Computed values

We ran vdW-DF3-opt1 on Pd5Ge (space group Cmme) and found that its formation enthalpy is -0.25 eV atom⁻¹.